Simulation summary

compound  symmetry  functional  mean atomic volume [Å³/atom]
Sc2InYN4  Cmmm  PET-OMat-S (machine-learned potential)  12.7